silicon (100) surface, 2×1 dimer reconstruction, with one hydrogen atom on each dimer atom, reaction pyridine → C5H5N* (in which the surface's Si-Si bond parts), lateral cell area 1.18 nm², under 10 Pa of gas; transition-state theory on HSE06-D3(BJ)//r2SCAN+rVV10 (remark: r2SCAN+rVV10 missed its lab check on sticking probabilities); Arrhenius activation energy E_a with the adsorbed state as initial state, T = 250 °C 0.87 eV; log10 of the first-order rate constant for reaction of the adsorbed species, in s⁻¹, at 250 °C 3.2; base-10 logarithm of the reverse rate coefficient in s⁻¹ at 250 °C 6.2; log10 of the one-way (forward) rate per site in s⁻¹ at 250 °C, with no reverse reaction -5.9
reaction MoCp(CO)2(NO)* → Mo(CO)2(NO)* + (Cp)* on Mo(111); rev-vdW-DF2 (remark: this method missed its lab check; it probably has a faster way to split); E_a from the adsorbed reactant 0.75 eV; E_TS − E(gas-phase reactant) -4.74 eV
substitutional F on the O site in amorphous Ga-Zn-O (Ga:Zn = 1:5), first shell of the O site before the defect is introduced: Ga at 1.82 Å, Zn at 1.96, 2.02 and 2.38 Å; HSE06 (relaxed in HSE06) (remark: a learned potential made the glass; not checked against measurements; one site in one model); O vacancy filling energy relative to ½F2 (q = 0 empty, q = +1 filled, E_F at the CBM, negative if exothermic) -3.72 eV; O vacancy filling energy relative to ½F2 (q = +2 empty, q = +1 filled, E_F at the CBM, negative if exothermic) -5.25 eV
gas-phase reaction Hf(MeCp)2(CH3)2 + cyclo[CH2SiH2CH2SiH2] → Hf(CH2SiH2CH2SiH2CH3)(MeCp)2(CH3), second reactant: a molecular model of a carbosilane ring of two Si; surface modeled: a low-k organosilicate; ωB97X-D3(BJ); reaction entropy ΔS_r (298 K, 1 bar) -171.9 J/(mol K); ZPE contribution to the enthalpy of reaction 8.8 kJ mol⁻¹
homogeneous gas-phase silylation step PtCl2(CO)2 + SiH2Cl2 → Pt(SiHCl2)Cl(CO)2 + HCl; PW6B95-D3(BJ)//ωB97X-D3(BJ) (remark: not checked against measurements; a lower saddle may exist); TS enthalpy at 298 K relative to separated reactants (singlet pathway, step 1 of 2) 117.9 kJ mol⁻¹
BF3 adsorbed on θ-TaN(0001) whose next N layer is fully replaced by NH, adsorbed as the whole molecule, 1.12 per square nanometre; vdW-DF2 (remark: not checked against measurements; an idealized termination; a bond of the surface opens); binding energy to the surface (negative if bound) -0.39 eV
monoclinic HfO2 in P21/c, vacancy of O, on the O site with 3 Hf neighbours at a mean 2.08 Å, net spin 0 μB at charge +2 and 1 μB at charge +1; HSE06 (remark: the host also self-traps holes; such energies were too low in their lab check); E_em for hole capture at q = +1 (vertical, if radiative) 2.38 eV; vertical hole photoionization energy of the defect in charge state +2 4.91 eV
Σ = 13 (431) symmetrical tilt boundary about [-111] in b.c.c. niobium; r2SCAN (remark: not checked against measurements); work of separation of the perfect crystal along the grain boundary planes 4.78 J/m^2
amorphous Al2O3 bearing 7.2 fluorine atoms per square nanometer, F atom (bonded to Al of the surface) of intact adsorbed NF3, adsorbed at a surface density of 0.90 × 10¹⁴ per cm²; PBEsol ΔSCF on r2SCAN+rVV10 geometries (remark: its lab check passed, but had no case like this; one small patch, and a learned potential made the glass; the surface is metastable, as it has a lower form; partly dissociated, with a bond stretched by over 18%; at best metastable, as a reacted form is lower; less sure, as electrons probably drifted into a level that the hole pulls down); fluorine 1s ionisation energy referred to the adsorbate-free surface's vacuum level after calibration against a single measured line 692.63 eV
AlN(0001) with 3/4 ML NH2 and 1/4 ML NH3 on the top-layer Al atoms, reaction N-H* + Ru(chd)(CO)3 → N-Ru(CO)3(chd·H)* (with further changes of bonds; Ru(chd)(CO)3 = tricarbonyl(1,3-cyclohexadiene)ruthenium), 1.00 nm² supercell; ωB97M-V//r2SCAN+rVV10 (remark: r2SCAN+rVV10 missed its lab check on barriers; the polar slab has an unscreened field); activation energy from the adsorbed state 3.03 eV; energy of the transition state with respect to the separated reactants 2.35 eV
IrYGe2 in Immm, r2SCAN-optimized geometry with lattice parameters a < b < c; r2SCAN with spin–orbit coupling + Boltzmann transport with a constant mean free path (remark: the same calculation in r2SCAN missed its lab check; so anisotropic that a polycrystal's value can lie far from the mean); ordinary R_H at 295 K (H ∥ a, low-field limit, negative if electron-like) -24.1 ×10⁻¹⁰ m³/C; ordinary low-field Hall coefficient R_H for B ∥ b at 295 K (negative for electrons) 5.41 ×10⁻¹⁰ m³/C; ordinary Hall resistivity per unit field ρ_H/B at 295 K for weak B along c (negative for electron-like conduction) 5.00 ×10⁻¹⁰ m³/C; ordinary ⟨R_H⟩ (295 K, B → 0, orientation average) -4.57 ×10⁻¹⁰ m³/C
hexagonal ZnO (P63mc) with Nb substituting for 2.78% of the Zn atoms (1.2×10²¹ cm⁻³), periodic array of neutral dopants, at the undoped r2SCAN lattice, site symmetry m, no spin-orbit coupling; HSE06 on r2SCAN geometries (remark: not checked against measurements; another form is close in energy, and other methods may prefer it); Fermi-surface band velocity as a fraction of the undoped band's, corrected for folding by the dopant superlattice 1.01; unfolded spectral weight at the Fermi wave vector k_F 96 %; Nb character of the band at the Fermi surface 1.7 %; host band weight on the substitution site before doping (at the Fermi surface) 1.3 %
otherwise H-passivated 4H-SiC(000-1) surface with bilayer-high steps, reaction SiHCl3(g) → SiCl3* + H* (dissociative adsorption; SiCl3 goes to the C atom and H to the Si atom) at an atom of a step's edge and a top atom bonded to it (bare Si and bare C), 2.62 nm² surface cell; r2SCAN+rVV10 (remark: this method missed its lab check on barriers); activation barrier relative to the adsorbed state 0.25 eV; E_TS − E(separated reactants) -0.25 eV; reverse activation energy 2.95 eV; energetic span of the reaction path (largest rise from any state to a later one) 0.25 eV
substitutional N on the O site in amorphous In-Ga-O (In:Ga = 1:2), in place of an O atom that had two Ga neighbors at 1.84 and 1.88 Å and one In neighbor at 2.17 Å; HSE06 (remark: a learned potential made the glass; not checked against measurements, and a related check on crystals missed; a single hole may be bound too weakly; one site in one model; includes a lasting rearrangement of the glass); trap depth E_c − E_t (1+/0) 0.78 eV; trap level E_t − E_v (1+/0) 1.98 eV
Ti substituting for Co at the coincidence interface of Si-terminated CoSi2(111) with β-Si3N4(0001), substituting on the most compressed Co site, one solute atom per 0.49 nm², matched at 4:1 surface cells, rotated by 0°, Si3N4 strained by -1.2% and -1.2%; r2SCAN (remark: not checked against measurements; an idealized interface, with no sites tried inside the Si3N4; the solute relaxes over 1 Å off that site); energy of the segregated solute minus that of the solute on a substitutional site in bulk CoSi2 -0.08 eV
gas-phase reaction TiCp(NMe2)3 + SiH4 → TiCpH(NMe2)2 + SiH3(NMe2); PBE0-D3(BJ) (remark: not checked against measurements; a lower saddle may have been missed); single-step enthalpy barrier at 298 K from separated reactants 74.5 kJ mol⁻¹; activation entropy at 298 K and 1 bar for a single step, relative to separated reactants -181 J/(mol K)
amorphous In-Ga-Zn oxide (In:Ga:Zn = 1:3:6), O atom (of those within 4 Å) whose 1s level changes most at an O vacancy (charge +2); HSE06 on r2SCAN geometries (remark: such values missed their lab check; a learned potential made the glass; some sites aren't minima in HSE06; some sites include a lasting rearrangement of the glass); mean absolute ¹⁷O NQCC (C_Q) of 17 oxygen sites 3.97 MHz; minimum magnitude of the ¹⁷O quadrupolar coupling constant C_Q over 17 sites 1.57 MHz; max abs(C_Q) of ¹⁷O over 17 sites 6.48 MHz; SD (1σ) of abs(C_Q) for ¹⁷O over 17 sites 1.44 MHz; unsigned ¹⁷O QCC (C_Q), avg. of the 3 O(2 Ga, 1 Zn) sites 5.11 MHz; size of the quadrupole coupling C_Q of ¹⁷O (mean over the 3 sites where it's bonded to 1 In, 1 Ga and 1 Zn) 5.22 MHz
reaction of Ti(CH3CH(CH3)O)(NH2)* with H* to form Ti(NH2)* and CH3CH(CH3)OH* on N/Ti-terminated TiN(100); optB88-vdW//rev-vdW-DF2 (remark: the same calculation in rev-vdW-DF2 missed its lab check); activation energy relative to the separately adsorbed reactants 2.47 eV
reaction Ta((CH3)3CN)* → Ta(CH3C(CH2)(CH3)N)* + H* on Al-terminated Al3Ta(110); optB88-vdW//rev-vdW-DF2 (remark: this method puts whole depositions too far uphill); reaction energy relative to isolated adsorbed species, without coadsorbate interactions 0.57 eV
protolytic elimination of C2H6 from Al(C2H5)3 + HI to form Al(C2H5)2I in the gas phase; transition-state theory with Eckart tunneling on ωB97M-V//ωB97X-D3(BJ) (remark: this method missed its lab check on rates; overstated, as the saddle lies below the reactants); log₁₀[k_∞(100 °C)/(cm³ molec⁻¹ s⁻¹)] -13.8; log₁₀[k_∞(200 °C)/(cm³ molec⁻¹ s⁻¹)] -13.7; log₁₀[k_∞(300 °C)/(cm³ molec⁻¹ s⁻¹)] -13.6; log₁₀[k_∞(400 °C)/(cm³ molec⁻¹ s⁻¹)] -13.6
gaseous Mo(OMe)3, name: trimethoxomolybdenum; B2GP-PLYP-D3(BJ)//ωB97X-D3(BJ) (remark: not checked against measurements); vertical ionization potential 7.49 eV; adiabatic electron affinity E_ea 0.39 eV; anion VDE 0.47 eV
nonpolar orthorhombic Pbcn HfO2 co-doped with 12.5 cat.% Al and 6.25 cat.% Ti and charge-compensated by vacancies on 3.12% of the oxygen sites, fully relaxed Hf26Al4Ti2O62 supercell, one special quasi-random structure; r2SCAN+rVV10 (remark: not checked against measurements); short lattice constant of the pseudocubic cell 4.860 Å; second-longest pseudocubic lattice parameter 5.128 Å; largest of the three pseudocubic cell lengths 5.584 Å
amorphous 2:1:1 indium-gallium-zinc oxide, O atom (bonded to 3 In and 1 Zn at 1.89 to 2.19 Å), quenched, defect-free, sample ID 7; r2SCAN with semicore states (remark: such values missed their lab check; a learned potential made the glass); ¹⁷O quadrupolar coupling constant C_Q 1.55 MHz
unsupported (001) nanosheet comprising 6 cationic layers of orthorhombic Pca21-HfO2, polar c direction, each 52 Å² 1×2 cell carrying 2 OH⁻ on its positive polar surface and as many H⁺ on its negative one, with 1 Si in place of Hf in the outermost cation plane on the positive side; one-shot HSE06 on r2SCAN+rVV10 orbitals and geometries (remark: not checked against measurements; sensitive to the arrangement of H; the k-mesh can miss a band edge); ionization potential E_vac − E_VBM at the positively polarized surface 7.44 eV; VBM depth below the vacuum level of the negative polar face 6.60 eV; EA (positive polar face) 2.16 eV; EA of the negatively polarized surface 1.32 eV; theoretical bandgap (counting any surface states) 5.28 eV